According to DFT (LDA), Ir substituting for Si in reidite (zirconium silicate) in No. 88 (25% Ir) has a total magnetization of the cell of 1 μ_B and a highest spin moment of any atom of 0.400 μ_B.

According to DFT (LDA), a neutral O vacancy in CrOF3 in P41 (40-atom cell) has a total magnetization of the cell of 10 μ_B and a highest spin moment of any atom of 2.662 μ_B.

At the DFT (r2SCAN) level, Pd substituting for Bi (5-fold site) in HP-Bi2O3 in P31c (6.25% Pd) shows a total magnetization of the cell of 1 μ_B and a highest spin moment of any atom of 0.503 μ_B.

At the DFT (LDA) level, a neutral vacancy on the Ga sublattice (site 6 of 7) in monoclinic As6Ga7P in No. 8 (42-atom cell) (remark: doubtful) shows a total magnetization of the cell of 0.140 μ_B and a highest spin moment of any atom of 0.028 μ_B.

According to HSE12s, a neutral vacancy on the Sc sublattice in rhombohedral FeO6Sc2Sr in No. 148 (30-atom cell) has a total magnetization of the cell of 9 μ_B and a highest spin moment of any atom of 3.170 μ_B.

At the PBEsol+SOC level, N substituting for O (3-fold site) in antarcticite (CaCl2H12O6) (1 in 12) shows a total magnetization of the cell of 1 μ_B, a highest spin moment of any atom of 0.613 μ_B and a magnitude of the largest atomic orbital magnetic moment of 0.000 μ_B.

According to r²SCAN+D3(BJ), As substituting for Se in tetragonal Ag2BeGeSe4 in No. 82 (1 in 16) has a total magnetization of the cell of 1 μ_B and a highest spin moment of any atom of 0.242 μ_B.

At the DFT (PBEsol) level, a neutral vacancy on the Sc sublattice (site 3 of 3) in monoclinic GeO5Sc2 in No. 15 (48-atom cell) (remark: doubtful: two programs disagree under PBEsol) shows a total magnetization of the cell of 3 μ_B.

According to DFT (PBEsol), Sn substituting for Al in tetragonal zinc aluminum selenide (ZnAl2Se4) in No. 121 (1 in 10) has a total magnetization of the cell of 0.939 μ_B and a highest spin moment of any atom of 0.162 μ_B.

According to DFT (r2SCAN), Si substituting for P in a sheet of MgPSe3 (12.5% Si) (remark: doubtful) has a total magnetization of the cell of 1 μ_B.

According to DFT (PBEsol), Nb substituting for Mg in chalcopyrite MgSiP2 in I-42d (1 in 10) has a total magnetization of the cell of 1.071 μ_B and a highest spin moment of any atom of 0.578 μ_B.

According to DFT (r2SCAN), Ni substituting for Cu in Cu2SiS3 in Cmc21 (1 in 12) has a total magnetization of the cell of 1 μ_B and a highest spin moment of any atom of 0.847 μ_B.

At the hybrid DFT (HSE06) level, a neutral vacancy on the O sublattice in tetragonal Ba2O6RuTi in No. 139 (30-atom cell) shows a total magnetization of the cell of 6 μ_B and a highest spin moment of any atom of 1.985 μ_B.

According to r²SCAN+rVV10, a neutral vacancy on the Ga sublattice in trigonal BaGa4O8Sr in No. 162 (42-atom cell) has a total magnetization of the cell of 3 μ_B and a highest spin moment of any atom of 0.587 μ_B.

At the DFT (r2SCAN) level, a neutral Hf vacancy (site 2 of 2) in Hf3GeO8 in P2/m (24-atom cell) shows a total magnetization of the cell of 4 μ_B and a highest spin moment of any atom of 0.726 μ_B.

According to DFT (PBEsol), a neutral O self-interstitial in triclinic AsNaNiO4 in No. 2 (42-atom cell) has a total magnetization of the cell of 12 μ_B and a highest spin moment of any atom of 1.565 μ_B.